Simulation summary

r2SCAN+rVV10 gives monoclinic UTe2Br2 (C2/m) a magnitude of ms(U) with SOC of 2.00 μB. r2SCAN+rVV10 predicts that monoclinic BaSr3Ir2 (C2/m) has a ΔEf of -0.19 eV/atom.